DFT results

When SmVO4 (samarium vanadate) in I4_1/amd, tetragonal is calculated with r2SCAN, the density is 5.22 g/cm³ and the signed distance to the hull of all other phases (positive above) is -237 meV per atom. We ran PET-OMAD, anharmonic (SCPH), static frequency at 300 K (on a structure that the potential relaxed and DFT didn't) on Ba3 Br3 P1 in Pm-3m, cubic (temperature: 300) and found that its static SCPH frequency of the lowest zone-center optical mode at room temperature using an MLIP is 28 cm⁻¹. When K2NiP in P-6m2 is calculated with r2SCAN+rVV10, from the Fermi surface, the mean free-carrier plasma frequency ω_pl is 3.46 eV. We ran r2SCAN on Li10Sc3TeI17 in I-4c2 and found that its formation energy from the elements is -1.4 eV atom⁻¹.